{"compound": "Sc2Al3Ge2", "system": "(100)-oriented film, around 10 Å in thickness, indices relative to the ordered structure's axes, outermost Al exchanged for Ga", "method": "r2SCAN", "work function Φ [eV]": 4.10}
{"compound": "MgPbSSe", "space_group": "P2/m", "system": "neutral lead-on-sulfur antisite (Pb_S), cell size N_atoms = 32", "method": "B1WC", "remark": "doubtful: the moment doesn't fit the electron count, so bands are partly filled on this k-mesh", "theoretical maximum bandgap in the neighbourhood of the Fermi energy [eV]": 0.446, "theoretical HOMO-LUMO energy gap ΔEHL [eV]": 0.000, "total magnetization of the cell [μB]": 1, "largest on-site spin moment [μB]": 0.268}
{"compound": "Mg2Al2S2Se3", "space_group": "P-3m1", "system": "two-dimensional (2D) nanosheet, 1 ML", "method": "HISS", "theoretical smallest direct gap [eV]": 3.048}
{"compound": "(110) Ba2SrCa surface", "space_group": "F-43m", "system": "t_film = 6.6 Å", "method": "PBEsol", "work function Φ [eV]": 2.48}
{"compound": "(11-20) NiCu3Al3 surface", "space_group": "R3m", "system": "t_film = 5.4 Å", "method": "LDA", "density of electronic states g(E) within roughly 0.2 eV on either side of the Fermi level [states/eV per atom]": 0.448}
{"compound": "cation-ordered orthorhombic ZnTiN2", "method": "r2SCAN", "ΔEf [eV per atom]": -1.07}
{"compound": "Y2CdSe4", "space_group": "I41/amd", "system": "bismuth replacing selenium (Bi_Se), 1 of 16 replaced", "method": "PBE0", "remark": "doubtful", "theoretical maximum bandgap in the neighbourhood of the Fermi energy [eV]": 0.706, "total magnetization of the cell [μB]": 3, "largest on-site spin moment [μB]": 0.706}
{"compound": "(11-20) KPbP surface", "space_group": "P63mc", "system": "t_film = 8.3 Å", "method": "HSE06", "valence band maximum below the vacuum level [eV]": 3.37}
{"compound": "Pb4Sn3S5Se2", "space_group": "Cm", "system": "indium replacing tin (In_Sn) (site 1 of 3), 1 of 9 replaced", "method": "HSE06", "remark": "doubtful: it includes the strain energy of another functional's geometry", "ΔE_sub [eV]": 0.03}
{"compound": "(001) BaCa2Sn surface", "space_group": "Cmcm", "system": "t_film = 18.0 Å", "method": "r²SCAN+SOC", "work function Φ [eV]": 2.40}
{"compound": "NbMo3S4Se4", "space_group": "Pmm2", "system": "neutral selenium-on-molybdenum antisite (Se_Mo) (site 1 of 3), 24-atom cell, μi = μi(pure element)", "method": "rVV10", "E_f [eV]": 5.04}
{"compound": "Mg6Pt5Ag", "system": "(001)-oriented film, approximately 14 Å in thickness, {101}-oriented in the parent tetragonal frame, cadmium in place of the outermost magnesium", "method": "HISS", "density of electronic states g(E) within roughly 0.2 eV on either side of the Fermi level [states/eV per atom]": 0.233}
{"compound": "(101) GdFe2B2 surface", "space_group": "I4/mmm", "system": "t_film = 6.7 Å", "method": "HSE06", "theoretical bandgap [eV]": 0.00}
{"compound": "Cu5Ge", "space_group": "Cmmm", "method": "HSE06", "density of electronic states g(E) within roughly 0.2 eV on either side of the Fermi level [states/eV per atom]": 0.246}
{"compound": "Nb5Si4", "space_group": "P63/mcm", "system": "neutral silicon vacancy defect (Vac_Si) (8-fold site), supercell of 36 atoms, under niobium-rich conditions", "method": "HSE06", "remark": "doubtful: it includes the strain energy of another functional's geometry", "E_f [eV]": -1.56}
{"compound": "Ag2Ga2SO3", "space_group": "C2", "method": "PBEsol", "remark": "doubtful: the cell and its end members may not have kept one structure", "alloy formation enthalpy from the I-42d parent compounds AgGaS2 and AgGaO2 [meV/atom]": 2.396}